With HSE06 on r2SCAN geometries, we obtain for a Zn atom (bonded to 4 O; 3.28 Å from the defect) at interstitial H (charge -1; as a hydroxyl; nearest metals Ga at 2.4 Å, In at 2.5 Å, In at 2.8 Å, In at 3.2 Å and Zn at 3.3 Å) in a-InGaZnO<sub>4</sub> cooled at a rate of 3 × 10¹² K/s (remark: such values missed their lab check; a learned potential made the glass; it may ionize in a larger cell; metals trap two of the electrons, and in HSE06 such forms are almost never as stable as charge +1; includes a lasting rearrangement of the glass) a ⁶⁷Zn quadrupolar coupling constant C_Q of -28.0 MHz.

Calculations on a Zn atom (bonded to 4 O at 1.94 to 2.08 Å) (the higher in coupling of 2 such) in amorphous In-Zn oxide (In:Zn = 1:3) (defect-free, quenched sample 4) with DFT (r2SCAN) (remark: such values missed their lab check; a learned potential made the glass) yield a ⁶⁷Zn quadrupolar coupling constant C_Q of 27.7 MHz and a quadrupolar asymmetry of 0.47.

Calculations on a Zn atom (bonded to 4 O and 1 H; to 4 O without the defect; 1.87 Å from the defect) at interstitial H (charge -1; as H on metal; nearest metals Zn at 1.6 Å, Zn at 1.9 Å, Zn at 2.6 Å, Zn at 2.8 Å and Zn at 2.9 Å) in a-In–Ga–Zn–O with cation ratio In:Ga:Zn = 1:1:4 with DFT (r2SCAN) (remark: such values missed their lab check; a learned potential made the glass; usually not the lowest form at this charge; includes a lasting rearrangement of the glass) yield a ⁶⁷Zn quadrupolar coupling constant C_Q of 18.2 MHz and a quadrupolar asymmetry of 0.70.

Calculations on a Zn atom (bonded to 4 O at 1.90 to 2.01 Å) in a-In-Zn-O (cation ratio In:Zn = 1:1) (defect-free, quenched sample 3) with LAK on r2SCAN geometries (remark: such values missed their lab check; a learned potential made the glass) yield a ⁶⁷Zn quadrupolar coupling constant C_Q of -16.0 MHz.

Calculations on a Zn atom (bonded to 4 O; 2.54 Å from the defect) at interstitial H (charge -1; as a hydroxyl; nearest metals Zn at 2.3 Å, Zn at 2.3 Å, Zn at 2.5 Å, In at 2.7 Å and In at 3.1 Å) in a-In–Ga–Zn–O with cation ratio In:Ga:Zn = 4:2:3 with HSE06 on r2SCAN geometries (remark: such values missed their lab check; a learned potential made the glass; it may ionize in a larger cell; metals trap two of the electrons, and in HSE06 such forms are almost never as stable as charge +1; the sign means little, as η is near 1) yield a ⁶⁷Zn quadrupolar coupling constant C_Q of -27.1 MHz.

With HSE06 on r2SCAN geometries, we obtain for a Zn atom (bonded to 4 O at 1.93 to 1.97 Å) in amorphous In-Ga-Zn oxide (In:Ga:Zn = 1:3:6) (defect-free, quenched sample 3) (remark: such values missed their lab check; a learned potential made the glass) a ⁶⁷Zn quadrupolar coupling constant C_Q of 13.2 MHz.

With DFT (r2SCAN), we obtain for a Zn atom (bonded to 4 O; to 5 O without the defect; 3.08 Å from the defect) at interstitial H (charge -1; as a hydroxyl; nearest metals In at 2.5 Å, In at 2.6 Å, Zn at 2.6 Å, Zn at 2.8 Å and In at 2.9 Å) in a-In–Ga–Zn–O with cation ratio In:Ga:Zn = 1:1:2 (remark: such values missed their lab check; a learned potential made the glass; metals trap two of the electrons, and in HSE06 such forms are almost never as stable as charge +1) a ⁶⁷Zn quadrupolar coupling constant C_Q of 13.7 MHz and a quadrupolar asymmetry of 0.49.

Calculations on a Zn atom (bonded to 5 O; 2.65 Å from the defect) at an O vacancy (charge +2; the missing O was bonded to 2 In and 1 Ga; nearest metals In at 2.2 Å, Ga at 2.7 Å, Zn at 2.7 Å, In at 2.7 Å and Zn at 3.0 Å) in a-In–Ga–Zn–O with cation ratio In:Ga:Zn = 2:1:1 with LAK on r2SCAN geometries (remark: such values missed their lab check; a learned potential made the glass) yield a ⁶⁷Zn quadrupolar coupling constant C_Q of 7.3 MHz.